Computed values

Compound, Space group, Theory, Remark, Formation enthalpy [eV per atom]
IrYPO, "P4/nmm, #129", SevenNet-l3i5 (machine-learned potential), -, -1.73
ZnKSb, "F-43m, #216", DFT (LDA), -, -0.17
RhPrSi, "P4/nmm, #129", DFT-PBEsol, -, -0.95
CdZn3S2Se2, Amm2, PBEsol+D3(BJ), doubtful: it includes the strain energy of another functional's geometry, -0.66
SnCa2Sb2, "Immm, #71", MACE-MPA-0 (machine-learned potential), -, -0.69
Al2CaTe4, "I422, #97", rSCAN, doubtful: it includes the strain energy of another functional's geometry, -0.91
GaRuZn, "Cmcm, #63", r²SCAN-L, -, -0.15
NiNbGe, "P-62m, #189", PET-OMat-S (machine-learned potential), -, -0.43
Au2ZrHf, "P4mm, #99", optB88-vdW, -, -0.59
MoNAs, "Cmc21, #36", DFT (LDA), -, -0.44
Sn2PdLaSi, "I4mm, #107", TM, -, -0.73
Ga2In2Se3Te, "R3m, #160", HSE06+D3(BJ), -, -0.55
Ge2BiGaTe5, "Cm, #8", DFT-HSE06, -, -0.12
SnGe8Pb3, "Pmm2, #25", DFT (LDA), -, 0.14
tetragonal HgCu2I4, -, DFT (LDA), -, -0.49
ZnPd2Sc3, "P4/mmm, #123", DFT-PBEsol, -, -0.73
ZnMg2S3, "P-3m1, #164", SCAN+rVV10, -, -1.37
Al3PdTi2, "R-3m, #166", r²SCAN+D3(BJ), -, -0.62
LiNaTe, "F-43m, #216", DFT-PBEsol, -, -0.91
AgCu3Cs4, "Pmm2, #25", DFT-PBEsol, -, 0.32
AuTa, "Pmmn, #59", DFT-r2SCAN, -, -0.12
Ir2BaB2, "Fddd, #70", MACE-MPA-0 (machine-learned potential), -, -0.49
Ti2Sc2SiGe, "Imma, #74", DFT (LDA), doubtful: it includes the strain energy of another functional's geometry, -0.75
AlIn3N3As, "P3m1, #156", DFT-HSE06, -, -0.10